Q: What does PBEsol on HSE06 geometries give for the Fᵢ–B_C complex in 4H-SiC (4H polytype, charge -1, spin 1/2, on the quasi-cubic site of C, about Cs symmetry, nucleus: Si with 3 C at 1.88 to 1.90 Å and 1 B at 1.91 Å, 1.91 Å from the atom with the most spin) (remark: this charge is never the stable one; the isotropic part lacks core polarization)?
A: The isotropic ²⁹Si hyperfine coupling a is -26.7 MHz and the axial ²⁹Si hyperfine coupling b (A∥ = a + 2b) is -9.01 MHz.

Task: estimate the TASK on r2SCAN+rVV10 geometries result for a wurtzite-phase AlN(0001) layer between two platinum (111) contacts held at the same potential (8 cation planes thick, fcc Pt strained to fit the film, abrupt single-domain model, with 1 N added for each outermost cation at its top interface, polarized away from the top interface) (remark: the same calculation in HSE06 missed its lab check; an electrode reconstructed).
Answer: electron barrier (interface that the polarization points away from) 4.99 eV, electron barrier (interface that the polarization points toward) 4.46 eV, hole barrier (interface that the polarization points away from) 1.01 eV and hole barrier (interface that the polarization points toward) 1.54 eV

Task: estimate the r2SCAN+rVV10 result for the reaction O-H* + Si(OEt)4 + H2O → O-Si(OEt)3* + EtOH + H2O (first ligand exchange) on low-cristobalite SiO₂(101) carrying 4.9 single (Q³) SiOH groups per 100 Å² (slab area 1.63 nm² per cell).
Answer: calculated gap of the thin slab with its surface states (before the step) 6.71 eV, calculated gap of the thin slab with its surface states (at the transition state) 5.20 eV and calculated gap of the thin slab with its surface states (after the step, with any gaseous product gone) 6.17 eV

Q: What does DFT (r2SCAN) give for a Zn atom (bonded to 4 O; 3.79 Å from the defect) at an O vacancy holding one H (charge +1; as H on metal; the missing O was bonded to 3 In and 2 Zn; nearest metals Zn at 1.9 Å, In at 2.1 Å, In at 2.5 Å, In at 2.7 Å and Zn at 2.7 Å) in amorphous oxide of In and Zn in the atomic ratio 1:2 (remark: such values missed their lab check; a learned potential made the glass)?
A: The quadrupole coupling C_Q of ⁶⁷Zn is -17.2 MHz and the field-gradient asymmetry η is 0.85.